Calculated properties

LaSc2Zn6 in P6/mmm by r²SCAN → formation energy -0.34 eV/atom
SrCuGaAl in R3m, rhombohedral by r²SCAN → resistivity times mean free path along worst axis 18.6 ×10⁻¹⁶ Ω m²
Ti3AsTe3 in P63/m, hexagonal by r2SCAN+rVV10 → states at the Fermi level per eV per atom of its element (Ti 3d) 0.82, states at the Fermi level per eV per atom of its element (As 4s) 0.001, states at the Fermi level per eV per atom of its element (As 4p) 0.054, states at the Fermi level per eV per atom of its element (Te 5s) 0.003, states at the Fermi level per eV per atom of its element (Te 5p) 0.071
Mg8Pd2Zn in C2/m, monoclinic by r²SCAN → interband ε2 (0.5 eV) 120, interband ε2 (0.75 eV) 66, interband ε2 (1 eV) 40, interband ε2 (1.25 eV) 31, interband ε2 (1.5 eV) 25, interband ε2 (2 eV) 14
GaZr2(PO4)3 in R-3c by r2SCAN+SOC → valence spin splitting 0.00 meV, valence spin splitting coefficient α 0.00 eV Å, conduction spin splitting 0.00 meV, conduction spin splitting coefficient α 0.00 eV Å
Lu11Y5O24 in P1, triclinic by r²SCAN → gap slope with pressure 15.2 meV/GPa, computed gap slope with log volume -2.41 eV, computed least direct gap slope with log volume -2.41 eV, hydrostatic bulk modulus 159 GPa
NbMo14Cr in P4/mmm, tetragonal by r²SCAN → interband ε2 (0.5 eV) 26, interband ε2 (0.75 eV) 21, interband ε2 (1 eV) 22, interband ε2 (1.25 eV) 23, interband ε2 (1.5 eV) 29, interband ε2 (2 eV) 33
LaAgGa5 in P4/mmm, tetragonal by r²SCAN → plasma frequency 5.67 eV, rms Fermi velocity 7.95 ×10⁵ m/s, resistivity times mean free path 13.1 ×10⁻¹⁶ Ω m², lowest plasma frequency 4.62 eV, highest plasma frequency 6.12 eV, resistivity times mean free path along best axis 11.5 ×10⁻¹⁶ Ω m²
CsPuCl14 in C2, monoclinic by r2SCAN+rVV10 → nearest neighbours (Cl–Cl) 2.01 Å, nearest neighbours (Pu–Cl) 2.48 Å, nearest neighbours (Cs–Cl) 3.17 Å
K2NiF4-type rubidium tetrafluorozincate by r2SCAN shifted to the HSE06 gap → onset of direct absorption at 1 per μm 7.97 eV, computed onset above band gap 1.17 eV, onset of direct absorption at 10 per μm 8.47 eV, direct absorption at 589 nm 0.00 per μm, efficiency of an ideal solar cell 0.5 μm thick by direct absorption 0.0 %
Ba2AuGa3Ge4 in P-4m2, tetragonal by r²SCAN → mean interband ε2 from 800 to 2500 nm 25
Te3Cl2 (tritellurium dichloride) in P21/c, monoclinic by r2SCAN+rVV10 → mean Bader basin volume (Te) 32.3 Å³, mean Bader basin volume (Cl) 28.8 Å³
BaAg2SnSe2S2 in C2, monoclinic by r2SCAN+rVV10 → nearest neighbours (Sn–S) 2.41 Å, nearest neighbours (Ag–S) 2.47 Å, nearest neighbours (Sn–Se) 2.53 Å, nearest neighbours (Ba–S) 3.33 Å
AuZr2O2 in I4/mmm, tetragonal by r²SCAN → states at the Fermi level 0.43 per eV per atom
Na2ZrPoO6 in R-3, rhombohedral by r²SCAN → energy above hull 28 meV/atom, cohesive energy 4.72 eV/atom, density 5.73 g/cm³, formation energy with spin-orbit coupling -1.935 eV/atom
VNiZn2 in P4/mmm by r²SCAN → quadrupole coupling size (Ni) 8.87 MHz, highest NQR line (Ni) 4.44 MHz, field gradient Vzz (Zn) -3.35 ×10²¹ V/m², field gradient's asymmetry (Zn) 0.00, quadrupole coupling size (Zn) 9.88 MHz, highest NQR line (Zn) 2.96 MHz
CrTi2Te6 in C2/m by HSE → computed band gap 0.00 eV
PtGeO4 in P2/m by r2SCAN shifted to the HSE06 gap → computed onset above band gap 0.00 eV, onset of direct absorption at 10 per μm 1.43 eV, direct absorption at 589 nm 2.0 per μm, efficiency of an ideal solar cell 0.5 μm thick by direct absorption 30.4 %
Sr3Ni2Sn3 in C2/m, monoclinic by r²SCAN → unscreened plasma energy of free electrons 3.04 eV, least unscreened plasma energy over polarisations 2.05 eV, lowest plasmon 11.69 eV, plasmonic quality −ε1/ε2 at 633 nm 0.45, sunlight absorbed by an opaque piece 43 %, daylight through a 10 nm film 42 %
thortveitite-type manganese(II) diarsenate by HSE → computed least direct gap 3.47 eV
Fe3Ni12Ru in P4/mmm, tetragonal by r²SCAN → mean Bader charge (Fe) 0.52 e, mean Bader charge (Ni) -0.13 e, mean Bader charge (Ru) -0.05 e
AgAuSe2 in P21/c, monoclinic by r²SCAN → elastic constant (C44) 18.2 GPa, elastic constant (C55) 21.1 GPa, elastic constant (C66) 24.9 GPa, elastic constant (C15) -6.5 GPa, elastic constant (C25) 1.4 GPa, elastic constant (C35) -16.5 GPa
Ba3AgNb2O9 in C2/m, monoclinic by HSE → computed least direct gap 2.26 eV
VRh2Zn in Fm-3m by r²SCAN → volume 13.4 Å³/atom
ZnGa6Al in Amm2, orthorhombic by r²SCAN → states at the Fermi level 0.30 per eV per atom
Sr2Pt4Zn5 in Fmmm, orthorhombic by r²SCAN → states at the Fermi level 0.22 per eV per atom
Sr2YMn2O7 in P21/m, monoclinic by r2SCAN+U → electrons per atom (filled shells, Y 4d) 1.2, band centre from the Fermi level (filled shells, Y 4d) -3.80 eV, electrons per atom (filled shells, Mn 3d) 4.9, band centre from the Fermi level (filled shells, Mn 3d) -4.60 eV, electrons per atom (filled shells, O 2p) 5.1, band centre from the Fermi level (filled shells, O 2p) -3.52 eV
C21H34O4SSi in P1, triclinic by r2SCAN+rVV10 shifted to the HSE06 gap → refractive index at 589 nm (at 22° from c) 1.60, refractive index at 589 nm (at 29° from b) 1.69, refractive index at 589 nm (at 48° from a) 1.73
C16H12FIO2S in P-1, triclinic by r2SCAN+rVV10 → electrons per atom (filled shells, S 3p) 2.7, band centre from the valence band top (filled shells, S 3p) -5.21 eV, electrons per atom (filled shells, I 5p) 5.0, band centre from the valence band top (filled shells, I 5p) -1.58 eV, electrons per atom (filled shells, F 2p) 5.2, band centre from the valence band top (filled shells, F 2p) -6.23 eV
Ca2PdCu3Ga4 in P-4m2, tetragonal by r²SCAN → resistivity times mean free path along worst axis 24.8 ×10⁻¹⁶ Ω m²
magnesium metagermanate ilmenite by r2SCAN+SOC → valence spin splitting 0.00 meV, valence spin splitting coefficient α 0.00 eV Å, conduction spin splitting 0.00 meV, conduction spin splitting coefficient α 0.00 eV Å
Sr3Rh7P2 in R-3m, rhombohedral by r²SCAN → reflectance (450 nm) 49 %, reflectance (550 nm) 52 %, reflectance (633 nm) 62 %, reflectance (650 nm) 63 %